First-principles data

PBEsol gives a 2D form of tungsten(IV) sulfide (biaxially strained in plane by +3%) a mean nearest-neighbour distance of 2.419 Å, a thickness between the outermost atoms of 3.415 Å, a minimum distance from W to its nearest neighbors of 2.395 Å and a longest W–neighbour distance in the first coordination sphere of 2.813 Å. PBEsol gives a 2D form of HfOSe a mean nearest-neighbour distance of 2.293 Å, a thickness between the outermost atoms of 2.534 Å, an a-axis length of 3.414 Å and an average distance from the O site to its 3 nearest neighbors of 2.126 Å. PBE+D3(BJ) gives CoI2 (space group P4/mmm) (remark: not the ground state) a mean nearest-neighbour distance of 2.581 Å, an a-axis length of 5.162 Å and an average distance from the Co site to its 4 nearest neighbors of 2.581 Å. rVV10 gives trigonal bismuth monotelluride (space group P3̄m1) (lattice parameters set to SbTe values) a mean nearest-neighbour distance of 3.114 Å and a d_avg (Bi site to first-shell neighbours) of 3.153 Å. PBEsol gives monoclinic ordered In₁.₅Ga₁.₅N₂Sb (space group Cm) (under biaxial strain of +3% in the (100) plane, other dimensions fixed) a mean nearest-neighbour distance of 2.151 Å, a minimum distance from In to its nearest neighbors of 2.162 Å and a longest In–neighbour distance in the first coordination sphere of 2.255 Å. PBE+D3(BJ) gives tetragonal arsenic(V) fluoride (space group I4/m) (under biaxial strain of +1.6% in the (001) plane, other dimensions fixed) a mean nearest-neighbour distance of 1.762 Å, a minimum distance from As to its nearest neighbors of 1.729 Å and a longest As–neighbour distance in the first coordination sphere of 1.928 Å. PBEsol gives a 2D form of MgO₂Pb (biaxially strained in plane by +1.5%) a mean nearest-neighbour distance of 2.104 Å, a thickness between the outermost atoms of 1.496 Å, a minimum distance from O to its nearest neighbors of 2.031 Å and a longest O–neighbour distance in the first coordination sphere of 2.031 Å. PBE predicts that trigonal AlAsBiP (space group P3m1) (lattice parameters set to InAlPAs values) has a mean nearest-neighbour distance of 2.477 Å and an average distance from the Bi site to its 4 nearest neighbors of 2.758 Å. PBE gives trigonal ordered Cd₀.₅Zn₀.₅O (space group P3m1) (lattice parameters set to MgZnO₂ values) a mean nearest-neighbour distance of 1.970 Å and an average distance from the Cd site to its 4 nearest neighbors of 2.084 Å. r²SCAN gives Ti2NbVN4 (space group Pmmm) (-3% biaxial strain in the (001) plane, other dimensions held) a mean nearest-neighbour distance of 2.051 Å, a minimum distance from N to its nearest neighbors of 2.036 Å and a longest N–neighbour distance in the first coordination sphere of 2.154 Å. LDA predicts that a 2D form of MoReS₄ (biaxially strained in plane by -3%) has a mean nearest-neighbour distance of 2.361 Å, a thickness between the outermost atoms of 3.363 Å, a minimum distance from Re to its nearest neighbors of 2.352 Å and a longest Re–neighbour distance in the first coordination sphere of 2.368 Å. PBE predicts that a 2D form of CdO₃Sn₂ (lattice parameters set to MgSn₂O₃ values) has a mean nearest-neighbour distance of 2.211 Å, a thickness between the outermost atoms of 2.308 Å and an average distance from the Cd site to its 4 nearest neighbors of 2.208 Å. PBEsol gives monoclinic C₂Hf₂N₃Ti₃ (space group Cm) (under biaxial strain of -4.5% in the (010) plane, other dimensions fixed) a mean nearest-neighbour distance of 2.083 Å, a minimum distance from N to its nearest neighbors of 2.066 Å and a longest N–neighbour distance in the first coordination sphere of 2.184 Å. PBE predicts that hexagonal MoN₂Nb (space group P6₃/mmc) (+2.4% strain along [0001], no Poisson relaxation) has a mean nearest-neighbour distance of 2.200 Å, a minimum distance from Mo to its nearest neighbors of 2.168 Å and a longest Mo–neighbour distance in the first coordination sphere of 2.168 Å. PBE predicts that ZnTaN2 (space group P-6m2) (on the lattice of MnTaN2) has a mean nearest-neighbour distance of 2.145 Å and an average distance from the Zn site to its 6 nearest neighbors of 2.200 Å. PBE predicts that tetragonal ordered SnS₀.₅Te₀.₅ (space group P4/mmm) (lattice parameters set to Pb₂STe values) has a mean nearest-neighbour distance of 3.157 Å and an average distance from the Sn site to its 6 nearest neighbors of 3.157 Å. PBE predicts that a 2D form of PtS₄Se₂Sn₂ (biaxially strained in plane by +0.8%) has a mean nearest-neighbour distance of 2.508 Å, a thickness between the outermost atoms of 2.992 Å, a minimum distance from Se to its nearest neighbors of 2.536 Å and a longest Se–neighbour distance in the first coordination sphere of 2.727 Å. PBEsol predicts that tetragonal BaO₆PbZr₂ (space group I4mm) (lattice parameters set to BaPbTi₂O₆ values) has a mean nearest-neighbour distance of 2.096 Å and an average distance from the Zr site to its 5 nearest neighbors of 1.982 Å. PBEsol gives a 2D form of GeMnP₂Te₆ a mean nearest-neighbour distance of 2.515 Å, a thickness between the outermost atoms of 3.317 Å, an a-axis length of 6.786 Å and a d_avg (Te site to first-shell neighbours) of 2.561 Å. PBEsol predicts that monoclinic GaN₅Sc₃Y (space group Cm) (lattice parameters set to YSc₃InN₅ values) has a mean nearest-neighbour distance of 2.200 Å and an average distance from the Ga site to its 6 nearest neighbors of 2.285 Å. PBE gives Cd2AsCl (space group P3m1) (-3.6% biaxial strain in the (0001) plane, other dimensions held) a mean nearest-neighbour distance of 2.596 Å, a minimum distance from Cd to its nearest neighbors of 2.531 Å and a longest Cd–neighbour distance in the first coordination sphere of 2.776 Å. PBE gives BaO2 (space group I4/mmm) (on the lattice of SrO2) a mean nearest-neighbour distance of 1.869 Å and an average distance from the Ba site to its 10 nearest neighbors of 2.638 Å. PBE predicts that Sn6SSe5 (space group P2/m) (on the lattice of Pb6SSe5) has a mean nearest-neighbour distance of 3.074 Å and an average distance from the Sn site to its 6 nearest neighbors of 3.092 Å. r²SCAN gives monoclinic AgNaO₆Rb₂Ti₂ (space group C2) (under +6.75% shear between [001] and [010]) a mean nearest-neighbour distance of 2.084 Å, a minimum distance from O to its nearest neighbors of 1.758 Å and a longest O–neighbour distance in the first coordination sphere of 1.998 Å. PBE predicts that a 2D form of ordered Sn₀.₅Ge₀.₅S₂ (lattice parameters set to SnGeSe₄ values) has a mean nearest-neighbour distance of 2.524 Å, a thickness between the outermost atoms of 2.784 Å and an average distance from the S site to its 3 nearest neighbors of 2.570 Å. PBE+D3(BJ) predicts that trigonal HfPd₂Se₂Te₄ (space group P3m1) (under biaxial strain of +1.6% in the (0001) plane, other dimensions fixed) has a mean nearest-neighbour distance of 2.706 Å, a minimum distance from Hf to its nearest neighbors of 2.884 Å and a longest Hf–neighbour distance in the first coordination sphere of 2.892 Å. PBE predicts that orthorhombic HfPtSi₂ (space group Pmn2₁) (under biaxial strain of -3.6% in the (001) plane, other dimensions fixed) has a mean nearest-neighbour distance of 2.521 Å, a minimum distance from Pt to its nearest neighbors of 2.463 Å and a longest Pt–neighbour distance in the first coordination sphere of 2.663 Å. PBEsol predicts that Y2TaNbO8 (space group C2) (+2.4% uniaxial strain along [100], other dimensions held) has a mean nearest-neighbour distance of 1.966 Å, a minimum distance from Nb to its nearest neighbors of 1.856 Å and a longest Nb–neighbour distance in the first coordination sphere of 1.930 Å. PBEsol gives a sheet of GaS (+0.75% uniaxial strain in its plane, at right angles to a shortest lattice vector) (remark: doubtful) a mean nearest-neighbour distance of 2.328 Å and a minimum distance from Ga to its nearest neighbors of 2.328 Å. PBEsol predicts that AgCuSn (space group P3m1) (on the lattice of AgCuAl) has a mean nearest-neighbour distance of 2.586 Å and an average distance from the Sn site to its 12 nearest neighbors of 2.776 Å. PBEsol predicts that tetragonal CNZr₂ (space group P4/mmm) (lattice parameters set to Ti₂CN values) has a mean nearest-neighbour distance of 2.124 Å and an average distance from the Zr site to its 6 nearest neighbors of 2.124 Å. PBEsol predicts that LuRu2Si2 (space group I4/mmm) (on the lattice of LaRu2Si2) has a mean nearest-neighbour distance of 2.561 Å and an average distance from the Lu site to its 18 nearest neighbors of 3.282 Å.